With PET-OMat-S+D3(BJ) (machine-learned potential), we obtain for CsCl-type CaTe (under an applied pressure of 1.5 GPa) an enthalpy per atom referenced to the NiAs-type polymorph of 209.4 meV per atom.